orthorhombic LiNdSn2 (No. 63)
functional: r2SCAN
D_calc: 6.63 g/cm³
energy above the convex hull of competing phases: 28 meV/atom
DOS at the Fermi level: 0.28 per eV per atom

rhombohedral FeCr3O6 (No. 146)
functional: r2SCAN
ΔE_f: -2.2 eV/atom